DFT results

ordered Mg$_{0.8}$Zn$_{0.2}$Se (space group #160)
functional: HSE06
theoretical minimum direct band gap: 2.987 eV
hole effective mass (harmonic mean over directions): 0.529 m₀
modulus of rigidity (Hill average): 18.96 GPa
Hill Young's modulus E$_H$: 50.60 GPa
C11: 81.75 GPa
C12: 37.77 GPa

SrBiAsO$_6$ (space group #149), -2.4% isotropic strain within the (0001) plane
functional: r²SCAN+D3(BJ)
strain energy E$_s$: 15.21 meV/atom
average in-plane normal stress (+ tensile, − compressive): -7.345 GPa

Mg2HfO4 (space group C2/m)
functional: SCAN
volume per atom: 13 A^3/atom

Mg$_2$Pb$_2$SnS$_5$ (space group #160)
functional: PBEsol
remark: doubtful: the gap is so narrow that the bands may be inverted
hole effective mass (harmonic mean over directions): 0.278 m₀

PtSSe (space group #12), +2.4% isotropic strain within the (100) plane
functional: rVV10
strain energy E$_s$: 12.98 meV/atom
average in-plane normal stress (+ tensile, − compressive): 3.841 GPa

MgInGaTe$_4$ (space group #82)
functional: HSE06
volume per atom: 34 A^3/atom

FeIr$_2$Rh (space group #119), pressure: 2 GPa
functional: PBEsol+DMFT
largest persistent d-electron local moment in the paramagnet: 1.856 μ_B
largest instantaneous d-shell magnetic moment: 2.441 μ_B
quasiparticle mass enhancement factor m*/m$_b$: 2.618

AgAlS2 (space group P-4m2), at 1.5 GPa
functional: r²SCAN
remark: without LO-TO splitting
highest Γ-point phonon frequency: 478 cm^-1

Mg2YPd3 (space group P4/mmm)
functional: r²SCAN
density of states within about 0.2 eV of the Fermi energy: 0.447 states/eV per atom
direction-averaged ω$_p$: 6.193 eV
in-plane Drude plasma frequency: 5.990 eV
intraband plasma energy for polarisation parallel to the c axis: 6.579 eV
(ρλ)_avg over directions: 10.35 10⁻¹⁶ Ω m²
(ρλ)_ab: 11.28 10⁻¹⁶ Ω m²

GaAl$_4$As$_4$Bi (space group #119)
functional: r²SCAN
formation energy from the elements: -0.4 eV per atom

Ag$_3$TaSe$_2$Te$_2$ (space group #35)
functional: r²SCAN
remark: without LO-TO splitting
highest Γ-point phonon frequency: 255 cm^-1

Ti$_2$VNi (space group #123)
functional: HSE06
remark: without LO-TO splitting
highest Γ-point phonon frequency: 308 cm^-1

Rb5H4Cl (space group Immm)
functional: PBEsol
remark: without LO-TO splitting
highest Γ-point phonon frequency: 677 cm^-1

K2AgRhF6 (space group Fm-3m)
functional: LDA
birefringence (n$_e$ − n$_o$): 0.000

PdInSb (space group #129)
functional: r²SCAN
ρ(300 K): 22 micro-ohm cm

AgSbSn$_2$ (space group #123)
functional: PET-OMat-S (machine-learned potential)
C44: 4.88 GPa
Poisson's ratio (Hill): 0.434
polycrystalline longitudinal elastic wave velocity v$_l$: 2.776 km/s
aggregate shear-wave velocity V$_S$: 0.946 km/s
Debye temperature Θ$_D$ from the average sound velocity: 109.5 K

V8Au (space group I4/mmm), -2% biaxial strain in the (001) plane
functional: HSE06
volume per atom: 13 A^3/atom

TaHf$_2$MoCo$_2$ (space group #42)
functional: SevenNet-l3i5 (machine-learned potential)
lowest q = 0 optical phonon frequency ν$_{opt}$ (minus sign if imaginary): 64.07 cm^-1

cadmium titanate (space group #161)
functional: SCAN0
theoretical electronic band gap: 5.2 eV
measured: CdTiO3 (phase not stated): band gap = 2.8 eV

ordered Sr$_{0.75}$Ca$_{0.25}$Se (space group #65)
functional: PBEsol
low-frequency dielectric constant: 12

V$_5$Ir (space group #65)
functional: PBEsol
Debye temperature Θ$_D$ from the average sound velocity: 438.8 K

LiLuC$_2$O$_6$ (space group #148), +0.8% [0001] uniaxial strain
functional: CAM-B3LYP
theoretical electronic band gap: 9.9 eV

SrCuSi (space group #129)
functional: r²SCAN
formation energy from the elements: -0.3 eV per atom

HgCdSe2 (space group R3m), on the lattice of HgZnSe2
functional: PET-OMat-S (machine-learned potential)
remark: without LO-TO splitting
highest Γ-point phonon frequency: 210 cm^-1

Rb$_2$KTlI$_4$ (space group #10)
functional: HSE06
theoretical electronic band gap: 4.3 eV

Nb$_2$MoO$_8$ (space group #8)
functional: PBEsol+U
hole effective mass (harmonic mean over directions): 1.999 m₀

RuB2-type osmium diboride, (001) biaxial strain, ε$_∥$ = +2%, ε$_⊥$ = 0
functional: PBEsol
density of states within about 0.2 eV of the Fermi energy: 0.212 states/eV per atom
direction-averaged ω$_p$: 4.388 eV
(ρλ)_avg over directions: 16.02 10⁻¹⁶ Ω m²
strain energy E$_s$: 16.28 meV/atom
average in-plane normal stress (+ tensile, − compressive): 13.70 GPa

Hf$_4$IrAu (space group #123)
functional: optB88-vdW
theoretical electronic band gap: 0.0 eV

LiCuGa$_2$Se$_2$S$_2$ (space group #5)
functional: PET-OMat-S+D3(BJ) (machine-learned potential)
remark: without LO-TO splitting
highest Γ-point phonon frequency: 434 cm^-1

TaNbAsP (space group #7)
functional: r²SCAN
lowest q = 0 optical phonon frequency ν$_{opt}$ (minus sign if imaginary): 118.9 cm^-1

MoRh$_6$Ga (space group #123)
functional: PBEsol
remark: without LO-TO splitting
highest Γ-point phonon frequency: 252 cm^-1

B2 potassium hydride, +2.4% isotropic strain within the (001) plane
functional: r²SCAN+D4
strain energy E$_s$: 3.585 meV/atom
average in-plane normal stress (+ tensile, − compressive): 1.210 GPa